HSE06 hybrid DFT gives a Te atom occupying an O lattice site (TeO) in beta-Ga2O3 (lowest-energy configuration for each charge state) (remark: not checked against measurements) a (0/+2) CTL above the VBM of 2.19 eV, a pressure coefficient of the (+2/0) transition level relative to the valence band maximum of 15 meV/GPa and a pressure coefficient of the depth of the (+2/0) charge transition level below the conduction band edge of 31 meV/GPa.
DD-RSH-CAM predicts that a S atom occupying an O lattice site (SO) in C-type Dy2O3 (remark: an unsure finite-size correction; the host's gap may be too wide; 4f levels left out) has a (+2/+6) CTL above the VBM of 1.97 eV and a (+2/+6) CTL below the CBM of 4.77 eV.
HSE06 hybrid DFT gives a Pb atom occupying a Si lattice site (PbSi) in β-Si3N4 (space group P6_3/m) (total spin moment of 1 μB in the -1 charge state and 0 μB in the -2 charge state) (remark: one charge is never the lowest (negative U); it has rearranged away from the named sites) a (-2/-1) CTL above the VBM of 2.43 eV and a (-2/-1) CTL below the CBM of 3.33 eV.
HSE06 hybrid DFT gives a substitutional nitrogen impurity (N_O) in amorphous In2O3 (at the oxygen site with four indium nearest neighbours at 2.17, 2.18, 2.29 and 2.37 Å prior to defect formation) (remark: a learned potential made the glass; not checked against measurements, and a related check on crystals missed; one site in one model) a (-1/+1) CTL above the VBM of 2.19 eV.
r2SCAN meta-GGA predicts that a B–B defect pair (BSi–BSi) in β-SiC (lowest-energy configuration for each charge state) (remark: the pair may not be bound; not checked against measurements) has a (-2/-1) CTL above the VBM of 0.90 eV, a pressure coefficient of the (-1/-2) transition level relative to the valence band maximum of -10 meV/GPa and a pressure coefficient of the depth of the (-1/-2) charge transition level below the conduction band edge of 7 meV/GPa.
r2SCAN with HSE06 band edges predicts that H on N's site in BN (space group F-43m) (remark: the host's gap may be too narrow) has a (+1/+2) CTL above the VBM of 3.18 eV, a (+1/+2) CTL below the CBM of 2.61 eV, a (0/+1) CTL above the VBM of 3.60 eV, a (0/+1) CTL below the CBM of 2.19 eV, a (-2/0) CTL above the VBM of 4.02 eV and a (-2/0) CTL below the CBM of 1.77 eV.
r2SCAN with HSE06 band edges + a polaron self-interaction correction gives a Sr atom occupying a Sn lattice site (SrSn) in ordered inverse spinel Zn2SnO4 (space group P4_122) (remark: the host's gap may be too narrow; the carriers probably lie mostly on the host's atoms) a (-2/-1) CTL above the VBM of 1.58 eV and a (-2/-1) CTL below the CBM of 1.69 eV.
r2SCAN with HSE06 band edges predicts that an As atom occupying an Al lattice site (AsAl) in YAl3N4 (space group Cm) (ordered alloy, Wyckoff position 2a, coordinated by 4 N at an average distance of 1.96 Å) (remark: a charge may not be stable; the host's gap may be too narrow) has a (-3/-2) CTL above the VBM of 3.53 eV and a (-3/-2) CTL below the CBM of 0.18 eV.